Calculated properties

Within r²SCAN, an ordered substitutional alloy with Be occupying 1/8 of the Ga sites in GaN (gallium mononitride) in P6$_{3}$mc (WZ structure, P3m1 Ga$_{7}$BeN$_{8}$ cell, charge state q = 0, tension ∥ [0001], other σ$_{ij}$ = 0) is found to have a length of the most stretched Be–N bond at 9.4% tensile strain of 2.223 Å, a length of the most stretched Be–N bond at 9.7% tensile strain of 2.355 Å, a length of the most stretched Be–N bond at 10% tensile strain of 2.740 Å and a length of the most stretched Be–N bond at 12.5% tensile strain of 3.058 Å.